Simulation summary

Cu2SnTeSe2 in Cmc21; r2SCAN+rVV10; formation energy -0.25 eV/atom